Calculated properties

At the DFT (PBE) level, ZnCdO2(11-20) (R3m, rhombohedral) (6.9 Å slab) shows an average nearest-neighbor distance of 1.983 Å, a film thickness measured between the outermost atomic centers of 5.518 Å and a shortest interatomic distance of 1.880 Å. At the DFT (PBE) level, NiPtGe2 (P21/m, monoclinic) shows a shortest interatomic distance of 2.358 Å.